| Compound | Symmetry | Method | Result | experiment |
|---|---|---|---|---|
| ahrensite (Fe2SiO4) | - | GGA-PBE | density of states within about 0.4 eV of the Fermi level 0.428 states/eV per atom; spin polarisation near the Fermi level -99.90 %; largest spin moment on one atom 3.583 μB | Fe2SiO4 (fayalite, Pnma): ordered moment 3.88 μB (for Fe, 10 K, M1 site, canted, neutron diffraction) |
| Pt3S4 | Fd-3m, No. 227 | GGA-PBE | volume 18.3 Å³/atom | - |